formula	space group	case	method	remark	result
Al6C3N2	R-3m	(10-11) surface, ending in Al over N	r²SCAN	-	outward displacement of the outermost Al atoms relative to the slab centre -0.37 Å
Ag2ZnSiTe4	I-4	Ag vacancy, site 2a at 0 0 0	DD-RSH-CAM	-	ε(−1/0) − E$_{v}$ 0.04 eV; E$_{c}$ − ε(−1/0) 1.77 eV
MnSc$_{2}$Se$_{4}$	Fd$\bar{3}$m, No. 227	-	r²SCAN	-	convex hull distance ΔE$_{hull}$ 0.0 meV/atom; E$_{coh}$ per atom 4.74 eV atom⁻¹; crystal density 4.45 g/cc
Zn$_{7}$P$_{10}$	Fdd2, No. 43	self-trapped hole polaron	r²SCAN	no self-trapped carrier was found	stabilisation energy of the self-trapped state 0.00 eV